First-principles data

| crystal | space group | case | experiment | theory | remark | result |
|---|---|---|---|---|---|---|
| Y4HfZrN6 | C2/m | -2.4% biaxial strain in the (001) plane | - | DFT (r2SCAN) | - | lattice constant a 5.689 Å; lattice constant b 9.900 Å; lattice constant c 5.880 Å; density 7.530 g/cm³; mean distance to the nearest neighbour 2.304 Å; shortest distance from N to its first shell of neighbours 2.257 Å |
| CaZnF5 | C2/c, no. 15 | - | - | DFT (r2SCAN) | - | bulk modulus 75 GPa |
| Al2O3 | R-3, no. 148 | - | Al2O3 (alumina): Poisson's ratio 0.22 (298 K); Al2O3 (corundum, R-3c): transverse speed of sound 6.37 km/s, Debye temperature 1029 K (polycrystal, 298 K, from elastic constants); Al2O3 (sapphire, R-3c): longitudinal speed of sound 11000 m/s (average value) | PET-OMAD-S (machine-learned potential) | - | elastic constant C44 92.61 GPa; Poisson's ratio (Hill average) 0.230; longitudinal speed of sound in a polycrystal 9.858 km/s; transverse speed of sound in a polycrystal 5.840 km/s; elastic Debye temperature 925.1 K |
| VCr3Se3S3 | P1, no. 1 | - | - | DFT (r2SCAN) | not the ground state; doubtful | mean electron effective mass 1.91 m_e |
| SiBr3 | R-3 | at 2 GPa | - | r²SCAN+D3(BJ) | - | lowest optical phonon at the zone centre (negative if imaginary) 39.66 cm⁻¹ |
| Sn7Se5Te2 | R-3m | +4.5% shear strain between [11-20] and [0001] | - | DFT (r2SCAN) | - | mean distance to the nearest neighbour 2.985 Å; shortest distance from Sn to its first shell of neighbours 2.944 Å; longest distance from Sn to its first shell of neighbours 3.201 Å |
| B2NP | Pmc21, no. 26 | - | - | hybrid DFT (HSE06) | doubtful | mean electron effective mass 0.36 m_e |
| ordered Cd0.75Zn0.25Te | P-43m, no. 215 | - | - | DFT-PBEsol | - | calculated smallest direct gap 0.755 eV |
| V2MoCr | Fm-3m, no. 225 | - | - | DFT-PBEsol | - | density of states within about 0.2 eV of the Fermi level 0.796 states/eV per atom; mean Fermi velocity 5.365 10⁵ m/s; shear modulus (Hill average) 67.78 GPa; Young's modulus (Hill average) 185.7 GPa; elastic constant C11 402.7 GPa; elastic constant C12 156.2 GPa |
| TlHF2 | R-3m, no. 166 | under uniaxial strain of +0.5% in the [0001] direction | - | DFT-PBEsol | without LO-TO splitting | highest zone-center phonon frequency 1446 cm-1 |
| Zr3SSe5 | P3m1, no. 156 | biaxially strained by +1% in the (0001) plane | - | PET-OMat-S+D3(BJ) (machine-learned potential) | - | lowest optical phonon at the zone centre (negative if imaginary) 26.98 cm⁻¹ |
| Cs2AuF | R-3m, no. 166 | - | - | WC | - | hole mass (harmonic mean over directions) 2.442 m_e; shear modulus (Hill average) 6.44 GPa; Young's modulus (Hill average) 17.07 GPa; elastic constant C11 21.38 GPa; elastic constant C12 11.10 GPa |